DFT results

Task: estimate the r²SCAN result for orthorhombic PdSi.
Answer: modulus of rigidity 67 GPa and tensile modulus 178 GPa

Q: What does r²SCAN give for YThSi2 [Cmcm]?
A: The modulus of rigidity is 63 GPa and the tensile modulus is 156 GPa.

Q: What does r2SCAN+rVV10 give for SrMnSi [P4/nmm]?
A: The calculated density is 4.08 g/cm^3, the E_compound − E_competing phases is -36 meV atom⁻¹ and the cohesive energy per atom is 3.88 eV atom⁻¹.

Task: estimate the r2SCAN+rVV10 result for KRh6Ga4Te2 [P4/mmm].
Answer: mean surface energy of the equilibrium morphology 0.73 J m⁻², Wulff area fraction of the main facet family 59 %, flatness of the Wulff construction 3.4, elongation ratio of the Wulff shape 1, equilibrium morphology sphericity 0.73 and E_f of a 5 nm nanoparticle -0.534 eV atom⁻¹

Task: estimate the HSE result for La7IrO12 [R-3].
Answer: formation energy from the elements -3.21 eV atom⁻¹

Task: estimate the r²SCAN result for Sc4IrGa12 [Im-3m].
Answer: calculated density 6.97 g/cm^3, E_compound − E_competing phases 14 meV atom⁻¹, cohesive energy per atom 3.93 eV atom⁻¹ and DOS at the Fermi level 0.27 per eV per atom

Task: estimate the r²SCAN result for the (110) surface of Ca2ZrO4 [Pbam].
Answer: specific surface energy 1.27 J m⁻²

Q: What does r2SCAN+rVV10 give for Tl2Ge3S4 [P-3m1] (orbitals: Ge S Tl)?
A: The exfoliation energy normalised by in-plane area is 24.0 meV/Å^2, the proportion of germanium s states at the top of the valence band of a free-standing single layer is 23 %, the Ge p contribution to the monolayer valence band maximum is 11 %, the proportion of sulfur s states at the top of the valence band of a free-standing single layer is 10 %, the S p contribution to the monolayer valence band maximum is 41 % and the proportion of thallium s states at the top of the valence band of a free-standing single layer is 0.00 %.

Q: What does HSE give for Ce3N4 [I-43d]?
A: The calculated smallest direct band-gap energy E_g,dir is 2.45 eV.

Q: What does r²SCAN give for NaMgZnAlTe4 [Pc]?
A: The magnetic moment per atom is 0.00 μ_B/atom.

Q: What does LDA give for Ta6Ga2Ge9As [C2]?
A: The K_0 is 174 GPa.

Task: estimate the r²SCAN result for Sr8Al12SnO24 [Pm-3m].
Answer: volume 18.9 A^3/atom

Q: What does the study of doping limits (r2SCAN, against HSE06's band edges) give for RhTaO4 [Pbcn]?
A: The p-type Fermi-level pinning energy above the valence-band maximum is 0.70 eV, the E_C − E_F at the n-type doping limit is 1.18 eV and the doping limit (lesser of n-type and p-type) is 0.70 eV.

Q: What does r2SCAN+rVV10 give for ZnIn2TiO6 [R3]?
A: The magnetic moment per atom is 0.00 μ_B/atom.

Q: What does HSE give for MgCd2Se3 [Imm2]?
A: The calculated smallest direct band-gap energy E_g,dir is 2.16 eV.

Task: estimate the r²SCAN result for Hf9Si8N16 [C2/m].
Answer: volume 12.5 A^3/atom

Task: estimate the HSE result for Ba2CaB2N4 [R-3m].
Answer: calculated band gap with SOC 3.26 eV

Q: What does r²SCAN give for Ho6Ni13Ga3 [Cmcm]?
A: The calculated density is 9.71 g/cm^3, the E_compound − E_competing phases is 9 meV atom⁻¹ and the DOS at the Fermi level is 0.50 per eV per atom.

Q: What does HSE give for BiGeSbO6 [P-31c]?
A: The magnetic moment per atom is 0.00 μ_B/atom.

Q: What does r2SCAN+rVV10 give for LiLaMo6Se6S2 [P1]?
A: The K_0 is 83 GPa.

Q: What does r²SCAN give for CoCu6Sn6Sb2 [P-3m1]?
A: The calculated electronic band gap is 0.00 eV.

Q: What does r²SCAN give for LaBO3 [R-3c]?
A: The Wulff area fraction of the main facet family is 69 % and the elongation ratio of the Wulff shape is 1.

Q: What does r2SCAN+rVV10 give for the (012) surface of KSnCl3 [Pna2_1]?
A: The specific surface energy is 0.21 J m⁻².

Task: estimate the LAK result for Ba24Ca24Mg23Si3P46 [Cm].
Answer: formation energy from the elements -1.16 eV atom⁻¹

Task: estimate the r²SCAN result for LaPdGe [I41md].
Answer: volume 23.2 A^3/atom

Q: What does r²SCAN give for AcRhAsO [P4/nmm]?
A: The volume is 19.6 A^3/atom.

Task: estimate the r²SCAN result for BaB2O4 [Pbcn].
Answer: calculated density 3.75 g/cm^3, E_compound − E_competing phases 18 meV atom⁻¹ and cohesive energy per atom 6.57 eV atom⁻¹
In experiments on BaB2O4 (β, R3c), the density is 3.849 g/cm³.

Task: estimate the r2SCAN+rVV10 result for Ba8Sb2Te2S3 [C2/m].
Answer: modulus of rigidity 16 GPa and tensile modulus 41 GPa

Task: estimate the r²SCAN result for Ta4GeC2Sb2 [P6_3/mmc].
Answer: calculated density 11.38 g/cm^3, cohesive energy per atom 6.65 eV atom⁻¹ and DOS at the Fermi level 0.335 per eV per atom

Q: What does r2SCAN, with faces that a learned potential relaxed and DFT didn't give for MnCu4Sn [F-43m] (face: (1 0 0))?
A: The E_f (5 nm NP, from slabs relaxed by MLIP, not DFT) is 0.119 eV atom⁻¹.

Q: What does RPBE give for the (311) surface of PtZn2 [Cmmm] (slab: large)?
A: The oxygen adsorption energy calculated with the RPBE functional is 0.55 eV, the CO adsorption energy (RPBE) is -0.90 eV and the RPBE adsorption energy of O relative to that of CO is 1.45 eV.

Q: What does r²SCAN give for the (001) surface of Fe2Co4ZnAl [P4/mmm]?
A: The specific surface energy is 2.28 J m⁻².